Formula; Space group; Method; Result
MnRhIr2; I-4m2; r2SCAN meta-GGA; "DOS at EF with SOC 0.87 per eV per atom; spin-orbit-corrected cohesive energy E_coh 5.57 eV per atom"
Cu6Au3Ge; P21/m; r2SCAN meta-GGA; DOS at EF with SOC 0.29 per eV per atom
LaInSnGe; Pmmm; r2SCAN meta-GGA; DOS at EF with SOC 0.47 per eV per atom
orthorhombic CaGaSb; Cmcm; r2SCAN+rVV10; DOS at EF with SOC 0.09 per eV per atom
LaPdPtAl2; P4/nmm; r2SCAN meta-GGA; DOS at EF with SOC 0.62 per eV per atom
orthorhombic Ta3VRu2; Cmmm; r2SCAN meta-GGA; "DOS at EF with SOC 0.45 per eV per atom; spin-orbit-corrected cohesive energy E_coh 6.96 eV per atom"
orthorhombic CaBi2TeO8; Cmmm; r2SCAN meta-GGA; DOS at EF with SOC 0.13 per eV per atom
tetragonal V4AlSn; P4/mmm; r2SCAN meta-GGA; DOS at EF with SOC 0.93 per eV per atom